First-principles data

| compound | symmetry | system | method | surface energy [J/m²] |
|---|---|---|---|---|
| cubic Zr4CoPd4Sn4(110) surface | P-43m | - | DFT (r2SCAN) | 1.64 |
| Cs2Ba3Bi4 | P21/c | (010) surface | r²SCAN+rVV10 | 0.45 |
| tetragonal TmFePd6(100) surface | P4/mmm | - | DFT (r2SCAN) | 1.74 |
| Ba2MgC6O6N6 | R-3 | (01-15) surface | DFT (r2SCAN) | 0.45 |
| tetragonal NaMn4N4(130) surface | I4/m | - | DFT (r2SCAN) | 1.07 |
| cubic ZrFe3Co8Al4(110) surface | Pm-3m | - | DFT (r2SCAN) | 2.35 |
| Mg2(BO3)(OH) | Pnma | (130) surface | r²SCAN+rVV10 | 0.94 |
| TaNiB | P-62m | (30-31) surface, no spin | DFT (r2SCAN) | 3.31 |